According to PBEsol ΔSCF on r2SCAN+rVV10 geometries, a surface Cu atom (bonded to 8 Cu, and to N and Si of the adsorbate; level with the adsorbate-free surface's top heavy atom) beside reacted trisilylamine (split into H8NSi3 (on Cu) and H (on Cu)) on adsorbate-free Cu(100) (coverage 0.99 × 10¹⁴ cm⁻²) (remark: its lab check passed, but had no case like this; other products may be lower) has a Cu 2p3/2 binding energy (referenced to the Fermi level, calibrated to one measured line) of 932.76 eV and a Cu 2p3/2 core-level shift with respect to the substrate line of -0.05 eV.